Calculated properties

Calculations on gaseous InMeF(dmp) (name: (3-dimethylaminopropyl)fluoro(methyl)indium) with binary-encounter-Bethe (BEB) theory on G0W0 levels//ωB97X-D3(BJ) (remark: not checked against measurements) yield a total electron-impact ionization cross section at 10 eV of 0.190 Å², a total electron-impact ionization cross section at 12 eV of 0.837 Å², a total electron-impact ionization cross section at 15 eV of 3.08 Å², a total electron-impact ionization cross section at 20 eV of 8.35 Å², a total electron-impact ionization cross section at 30 eV of 16.4 Å² and a total electron-impact ionization cross section at 50 eV of 23.5 Å².
Calculations on gaseous IrMe(CO)2 (name: dicarbonyl(methyl)iridium) with binary-encounter-Bethe (BEB) theory on G0W0 levels//ωB97X-D3(BJ) (remark: not checked against measurements) yield a total electron-impact ionization cross section at 10 eV of 0.320 Å², a total electron-impact ionization cross section at 12 eV of 1.35 Å², a total electron-impact ionization cross section at 15 eV of 3.03 Å², a total electron-impact ionization cross section at 20 eV of 6.27 Å², a total electron-impact ionization cross section at 30 eV of 11.2 Å² and a total electron-impact ionization cross section at 50 eV of 15.2 Å².
Calculations on gaseous WCl5(NiPr2) (name: pentachloro(diisopropylamido)tungsten) with binary-encounter-Bethe (BEB) theory on Hartree-Fock orbitals with an ωB97M-V threshold (remark: not checked against measurements) yield a total electron-impact ionization cross section at 10 eV of 0.0736 Å², a total electron-impact ionization cross section at 12 eV of 0.498 Å², a total electron-impact ionization cross section at 15 eV of 3.32 Å², a total electron-impact ionization cross section at 20 eV of 11.3 Å², a total electron-impact ionization cross section at 30 eV of 23.1 Å² and a total electron-impact ionization cross section at 50 eV of 33.3 Å².
With binary-encounter-Bethe (BEB) theory on G0W0 levels//ωB97X-D3(BJ), we obtain for gaseous TiCl3(NMe2) (name: trichloro(dimethylamido)titanium) (remark: not checked against measurements) a total electron-impact ionization cross section at 10 eV of 0.0220 Å², a total electron-impact ionization cross section at 12 eV of 0.392 Å², a total electron-impact ionization cross section at 15 eV of 3.06 Å², a total electron-impact ionization cross section at 20 eV of 8.17 Å², a total electron-impact ionization cross section at 30 eV of 15.2 Å² and a total electron-impact ionization cross section at 50 eV of 20.8 Å².
With binary-encounter-Bethe (BEB) theory on Hartree-Fock orbitals with an ωB97M-V threshold, we obtain for gaseous NbCl5(PMe3) (name: pentachloro(trimethylphosphine)niobium) (remark: not checked against measurements) a total electron-impact ionization cross section at 10 eV of 0.0660 Å², a total electron-impact ionization cross section at 12 eV of 0.460 Å², a total electron-impact ionization cross section at 15 eV of 3.16 Å², a total electron-impact ionization cross section at 20 eV of 10.4 Å², a total electron-impact ionization cross section at 30 eV of 20.4 Å² and a total electron-impact ionization cross section at 50 eV of 28.6 Å².
With binary-encounter-Bethe (BEB) theory on G0W0 levels//ωB97X-D3(BJ), we obtain for gaseous TiCpBr3 (name: tribromo(cyclopentadienyl)titanium) (remark: not checked against measurements) a total electron-impact ionization cross section at 10 eV of 0.219 Å², a total electron-impact ionization cross section at 12 eV of 1.98 Å², a total electron-impact ionization cross section at 15 eV of 6.21 Å², a total electron-impact ionization cross section at 20 eV of 12.8 Å², a total electron-impact ionization cross section at 30 eV of 21.2 Å² and a total electron-impact ionization cross section at 50 eV of 27.3 Å².
Calculations on gaseous SiH2I2 (name: diiodosilane) with binary-encounter-Bethe (BEB) theory on G0W0 levels//ωB97X-D3(BJ) (remark: not checked against measurements) yield a total electron-impact ionization cross section at 10 eV of 0.0311 Å², a total electron-impact ionization cross section at 12 eV of 1.44 Å², a total electron-impact ionization cross section at 15 eV of 4.27 Å², a total electron-impact ionization cross section at 20 eV of 8.20 Å², a total electron-impact ionization cross section at 30 eV of 12.7 Å² and a total electron-impact ionization cross section at 50 eV of 15.1 Å².
With binary-encounter-Bethe (BEB) theory on G0W0 levels//ωB97X-D3(BJ), we obtain for gaseous GaMe3(OH2) (name: aquatrimethylgallium) (remark: not checked against measurements) a total electron-impact ionization cross section at 10 eV of 0.184 Å², a total electron-impact ionization cross section at 12 eV of 0.763 Å², a total electron-impact ionization cross section at 15 eV of 2.41 Å², a total electron-impact ionization cross section at 20 eV of 5.97 Å², a total electron-impact ionization cross section at 30 eV of 11.0 Å² and a total electron-impact ionization cross section at 50 eV of 15.1 Å².
Calculations on gaseous InH3(NH3) (name: amminetrihydridoindium) with binary-encounter-Bethe (BEB) theory on G0W0 levels//ωB97X-D3(BJ) (remark: not checked against measurements) yield a total electron-impact ionization cross section at 10 eV of 0.0733 Å², a total electron-impact ionization cross section at 12 eV of 0.834 Å², a total electron-impact ionization cross section at 15 eV of 2.10 Å², a total electron-impact ionization cross section at 20 eV of 3.99 Å², a total electron-impact ionization cross section at 30 eV of 6.64 Å² and a total electron-impact ionization cross section at 50 eV of 8.79 Å².
With binary-encounter-Bethe (BEB) theory on Hartree-Fock orbitals with an ωB97M-V threshold, we obtain for gaseous SeMe(NHtBu) (name: (tert-butylamido)(methyl)selenium) (remark: not checked against measurements) a total electron-impact ionization cross section at 10 eV of 0.548 Å², a total electron-impact ionization cross section at 12 eV of 1.34 Å², a total electron-impact ionization cross section at 15 eV of 3.06 Å², a total electron-impact ionization cross section at 20 eV of 7.39 Å², a total electron-impact ionization cross section at 30 eV of 13.7 Å² and a total electron-impact ionization cross section at 50 eV of 18.9 Å².
Calculations on gaseous GeCl2(NEt2) (name: dichloro(diethylamido)germanium) with binary-encounter-Bethe (BEB) theory on G0W0 levels//ωB97X-D3(BJ) (remark: not checked against measurements) yield a total electron-impact ionization cross section at 10 eV of 0.247 Å², a total electron-impact ionization cross section at 12 eV of 0.879 Å², a total electron-impact ionization cross section at 15 eV of 3.59 Å², a total electron-impact ionization cross section at 20 eV of 9.24 Å², a total electron-impact ionization cross section at 30 eV of 17.2 Å² and a total electron-impact ionization cross section at 50 eV of 23.3 Å².
With binary-encounter-Bethe (BEB) theory on G0W0 levels//ωB97X-D3(BJ), we obtain for gaseous CH2tBu (name: neopentyl radical) (remark: not checked against measurements) a total electron-impact ionization cross section at 10 eV of 0.156 Å², a total electron-impact ionization cross section at 12 eV of 0.379 Å², a total electron-impact ionization cross section at 15 eV of 1.71 Å², a total electron-impact ionization cross section at 20 eV of 5.07 Å², a total electron-impact ionization cross section at 30 eV of 10.0 Å² and a total electron-impact ionization cross section at 50 eV of 14.0 Å².
With binary-encounter-Bethe (BEB) theory on G0W0 levels//ωB97X-D3(BJ), we obtain for gaseous ZnMe(CH2tBu) (name: methyl(neopentyl)zinc) (remark: not checked against measurements) a total electron-impact ionization cross section at 10 eV of 0.165 Å², a total electron-impact ionization cross section at 12 eV of 0.717 Å², a total electron-impact ionization cross section at 15 eV of 2.87 Å², a total electron-impact ionization cross section at 20 eV of 7.53 Å², a total electron-impact ionization cross section at 30 eV of 14.3 Å² and a total electron-impact ionization cross section at 50 eV of 19.8 Å².
Calculations on gaseous Y(NH2)(OEt)2 (name: amidodiethoxoyttrium) with binary-encounter-Bethe (BEB) theory on G0W0 levels//ωB97X-D3(BJ) (remark: not checked against measurements) yield a total electron-impact ionization cross section at 10 eV of 0.253 Å², a total electron-impact ionization cross section at 12 eV of 1.41 Å², a total electron-impact ionization cross section at 15 eV of 3.86 Å², a total electron-impact ionization cross section at 20 eV of 8.96 Å², a total electron-impact ionization cross section at 30 eV of 16.1 Å² and a total electron-impact ionization cross section at 50 eV of 22.2 Å².
Calculations on gaseous Pt(OH)(hfac) (name: (hexafluoroacetylacetonato)(hydroxo)platinum) with binary-encounter-Bethe (BEB) theory on G0W0 levels//ωB97X-D3(BJ) (remark: not checked against measurements) yield a total electron-impact ionization cross section at 10 eV of 0.0909 Å², a total electron-impact ionization cross section at 12 eV of 0.870 Å², a total electron-impact ionization cross section at 15 eV of 2.57 Å², a total electron-impact ionization cross section at 20 eV of 6.58 Å², a total electron-impact ionization cross section at 30 eV of 14.3 Å² and a total electron-impact ionization cross section at 50 eV of 22.4 Å².
With binary-encounter-Bethe (BEB) theory on G0W0 levels//ωB97X-D3(BJ), we obtain for gaseous SiHClI2 (name: chlorodiiodosilane) (remark: not checked against measurements) a total electron-impact ionization cross section at 10 eV of 0.0163 Å², a total electron-impact ionization cross section at 12 eV of 1.30 Å², a total electron-impact ionization cross section at 15 eV of 4.33 Å², a total electron-impact ionization cross section at 20 eV of 8.88 Å², a total electron-impact ionization cross section at 30 eV of 14.3 Å² and a total electron-impact ionization cross section at 50 eV of 17.5 Å².